1. ordered Ti₂Mg₀.₅Cd₀.₅ (space group Cmmm, #65): MS-B86bl mixing energy relative to Ti₂Mg and Ti₂Cd in the I4/mmm structure -36.62 meV atom⁻¹